WC gives AgLi$_2$AsSe$_3$S [#8] (remark: doubtful: it includes the strain energy of another functional's geometry) an energy of mixing from Li2AgAsS4 and Li2AgAsSe4 in the I-42m structure of -1.260 meV/atom.